Mg2NiAs2 (space group P63/mmc) by r²SCAN -> resistivity–mean free path product along the worst axis 17.9 ×10⁻¹⁶ Ω m²
SnS (space group Cmc21) by r²SCAN+SOC -> hole-band spin splitting 1 meV, conduction-band spin splitting Δc 0.00 meV, coefficient α of the linear-in-k spin splitting in the conduction band 0.05 eV Å
Na2BaV2O7 (space group R32) by r²SCAN -> minimum vanadium–oxygen bond distance d_min 1.69 angstrom, minimum sodium–oxygen bond distance d_min 2.22 angstrom, minimum barium–oxygen bond distance d_min 2.70 angstrom
Sr2HfPt4Ga3 (space group P-4m2) by r²SCAN -> average Bader volume of Sr 17.9 Å3, average Bader volume of Hf 15.5 Å3, average Bader volume of Pt 26.4 Å3, average Bader volume of Ga 15.6 Å3
Cr2Pd9Sn (space group P4/mmm) by r²SCAN -> volume dependence of the magnetic moment, ∂ln m/∂ln V 0.57, bulk modulus (K) 168 GPa
BaCuIn6 (space group P4/mmm) by r²SCAN -> indium 5p occupation number per atom 2.2, centroid of the occupied In 5p PDOS (EF = 0) -3.09 eV
Li2PdP4O12 (space group P-1) by r²SCAN -> heat of formation -2.2 eV atom⁻¹
In6AsO12 (space group R-3) by r²SCAN -> minimum arsenic–oxygen bond distance d_min 1.85 angstrom, minimum indium–oxygen bond distance d_min 2.06 angstrom